Computed values

Calculations on BaLa₂Ti₃O₁₀ (space group Cmcm) with HSE06 yield an electronic part of the relative permittivity (εel) of 4.57, a real part of the refractive index of 2.14, a double refraction of 0.077, a reflectivity below the band gap of 0.131 and an optical polarizability of 27.6 Å³ per formula unit.
Calculations on dibarium ferrite (space group Imma) with r2SCAN+U yield a root-mean-square displacement of Ba along one axis at 298 K of 0.080 Å, a root-mean-square displacement of Fe along one axis at 298 K of 0.077 Å and a root-mean-square displacement of O along one axis at 298 K of 0.096 Å.
Calculations on holes in Mg2CdTe3 (space group Cc) with r2SCAN + spin-orbit coupling yield a S (600 K, doping 1e+18 cm⁻³) of 622 uV/K, a S (600 K, doping 1e+19 cm⁻³) of 425 uV/K, a S (600 K, doping 1e+20 cm⁻³) of 234 uV/K and a S (600 K, doping 1e+21 cm⁻³) of 82 uV/K.
With r2SCAN+U and HSE06, we obtain for neodymium orthoferrite (NdFeO₃) a highest polar LO phonon frequency of 648 cm⁻¹.